Calculated properties

With transition-state theory on optB88-vdW//r2SCAN+rVV10, we obtain for the reaction Mo(CO)6 → Mo(CO)5* + CO on F-terminated amorphous HfO₂ (6.7 F nm⁻²) (cell footprint 1.19 nm², gas pressure set to 10 Pa) (remark: r2SCAN+rVV10 missed its lab check on sticking probabilities; includes a rearrangement of the surface; one patch of a glass that a learned potential made; the slab has a lower form) a log10 of the site-normalised net rate (s⁻¹) at 150 °C, parallel reactions not considered of -6.5, a log10 of the site-normalised net rate (s⁻¹) at 250 °C, parallel reactions not considered of -5.4, a log10 of the site-normalised net rate (s⁻¹) at 350 °C, parallel reactions not considered of -4.6 and a log10 of the site-normalised net rate (s⁻¹) at 450 °C, parallel reactions not considered of -4.0.
Calculations on H2 adsorbed on TiN(111) with a full layer of O in the places of the next N, and H on one O in three, carrying the product of O-H* + MoOF₄ → O-MoOF₃* + HF (0.93 nm² supercell) with transition-state theory on rev-vdW-DF2//r2SCAN+rVV10 (remark: not checked against measurements) yield an Arrhenius activation energy for molecular desorption (250 °C) of 0.01 eV, a log10 of the molecular desorption rate constant in s⁻¹ at 150 °C of 11.9, a log10 of the molecular desorption rate constant in s⁻¹ at 250 °C of 11.9, a log10 of the molecular desorption rate constant in s⁻¹ at 350 °C of 11.9 and a log10 of the molecular desorption rate constant in s⁻¹ at 450 °C of 11.9.